Simulation summary

Formula; Symmetry; Method; ρλ product along the least favorable axis [×10⁻¹⁶ Ω m²]
Pt2LaAs2; I4/mmm, #139; r2SCAN; 18.9
ordered Y3PTe1.5S0.5; C2/m, #12; r2SCAN+rVV10; 48.1